Simulation summary

compound; space group; system; theory; remark; result
4H-SiC; P6_3mc, No. 186; Si_{C}-Si_{C}, 4H, q = +1, Cs symmetry; RPBE at r2SCAN's lattice; -; ⟨d(Si–Si)⟩ over 4 Si neighbors of the defect Si 2.185 angstrom
tetragonal tungsten silicide WSi2; I4/mmm, No. 139; v_{Si}; RPBE + dilute-defect thermodynamics; "the same calculation in r2SCAN missed its lab check on diffusion in compounds; may not be converged with the cell's size"; "effective formation energy at 300 °C in the stoichiometric crystal 1.72 eV; apparent defect formation energy at 300 °C, 0.2 at.% excess Si 2.58 eV; apparent defect formation energy at 300 °C, 0.2 at.% excess W 0.14 eV"
Al4 cluster adsorbed on monolayer MoSe2; -; unreacted with the surface; rev-vdW-DF2; the same calculation in r2SCAN+rVV10 missed its lab check; heaped or upright minus flat-lying energy difference 0.68 eV
hexagonal niobium silicide NbSi2; P6_222, No. 180; Ni_{Nb}, chemical-potential range limited by precipitation of the pure elements or by vacancies forming spontaneously, without other compounds as competing phases; r2SCAN meta-GGA; not checked against measurements; "solution energy of Ni under Nb-rich conditions, relative to bulk Ni 2.66 eV; solution energy of Ni under Si-rich conditions, relative to bulk Ni 1.05 eV"
the gas-phase protolysis Hf(CH3O)(OH)3 + H2O → Hf(OH)4 + CH3OH; -; -; ωB97X-D3(BJ); -; "entropy of reaction at 298 K and 1 bar 4.3 J/(mol K); ZPE correction to ΔH_rxn 2.1 kJ/mol"
cluster of 3 Zn atoms on the bare RuAl(110) surface; -; unreacted with the surface; DFT (PBEsol); the same calculation in r2SCAN+rVV10 missed its lab check; heaped or upright minus flat-lying energy difference 1.48 eV
one rhenium atom on an unsupported 1T-PtS2 monolayer with two sulfur vacancies, one on each side, at the closest possible distance; -; -; HSE06+rVV10 on r2SCAN+rVV10 geometries; "the same calculation in r2SCAN+rVV10 missed its lab check; the empty opening is metastable; a lower state that displaces an atom of the sheet isn't counted"; E_sheet + E_free atom − E_sheet+atom at the most stable site 5.57 eV
orthorhombic hafnium oxide HfO2; Pca2_1, No. 29; Si_{Hf}, C1-symmetric defect with net charge 0; HSE06 at r2SCAN's lattice; -; average Si–O bond length (2 bonds of the defect Si, 96-site supercell, single k-point) 1.746 angstrom